crystal; symmetry; functional; spin moment per Eu atom [μ_B]
Cd1 Eu1 Ge1 Se4; Ama2, no. 40; vdW-DF-cx; 6.74
Eu3 In2 P4; Pnnm, no. 58; DFT (r2SCAN); 6.79